crystal; symmetry; case; functional; excess volume per unit fault area, ΔV/A [Å]; electron potential energy discontinuity at the fault, positive if higher on the cation-face side [eV]
ZnSe; F-43m; intrinsic stacking fault on (111), under 3% tensile strain along the plane's normal, counting the work against that constant stress; r²SCAN; 0.017; 0.010